| crystal | symmetry | case | functional | remark | result | measured |
|---|---|---|---|---|---|---|
| Cu2NiSiO4 | P2/m | +1.6% uniaxial strain along [001], other dimensions held | LAK | - | largest spin moment on one atom 1.650 μB | - |
| tetragonal Y₂BiO₂ | No. 139 | -1.2% biaxial strain in the (100) plane | DFT (r2SCAN) | - | lowest optical phonon at the zone centre (negative if imaginary) 61.23 cm⁻¹ | - |
| trigonal Hg₂PdCu₃ | No. 164 | - | PET-OMat-S (machine-learned potential) | - | transverse speed of sound in a polycrystal 1.084 km/s; elastic Debye temperature 147.1 K | - |
| InTe-II | - | -2% uniaxial strain along [111] | HISS | without LO-TO splitting | highest zone-center phonon frequency 79 cm-1 | - |
| Li5HBr3F | Cm | - | DFT (PBEsol) | without LO-TO splitting | highest zone-center phonon frequency 982 cm-1 | - |
| monoclinic AuGeTe₄ | No. 12 | +2.4% biaxial strain in the (010) plane | DFT (PBEsol) | doubtful | energy relative to the unstrained cell 8.065 meV/atom | - |
| hexagonal MgW₄AlC₂ | No. 187 | - | vdW-DF-C09 | - | density of states within about 0.2 eV of the Fermi level 0.562 states/eV per atom | - |
| monoclinic BaAg₂SnS₂Se₂ | No. 5 | -1% biaxial strain in the (001) plane | PET-OMat-S+D3(BJ) (machine-learned potential) | - | lowest optical phonon at the zone centre (negative if imaginary) 35.33 cm⁻¹ | - |
| 2H-WSe2 | P63/mmc | at 3 GPa | PBEsol on HSE06 bands + SOC | doubtful | electron mobility at 300 K (mean over directions) 280.4 cm²/(V s); electron mobility at 300 K (in the basal plane) 270.1 cm²/(V s); electron mobility at 300 K (along c) 301.0 cm²/(V s) | WSe2 (P63/mmc) at ambient pressure: electron mobility 100 cm²/(V s); WSe2 (layered dichalcogenide, P63/mmc) at ambient pressure: electron mobility 100 cm²/(V s) (in the basal plane, approximate) |
| orthorhombic Zn₂CdSe₃ | No. 24 | - | DFT (r2SCAN) | - | formation energy -0.66 eV/atom | - |
| tetragonal BaScGaTe₄ | No. 111 | - | DFT (PBEsol) | without LO-TO splitting | highest zone-center phonon frequency 259 cm-1 | - |
| α-AuO₂F₆ | - | at 1 GPa | PBEsol+SOC | - | largest spin moment on one atom 0.430 μB; largest orbital moment on one atom, in size 0.002 μB | - |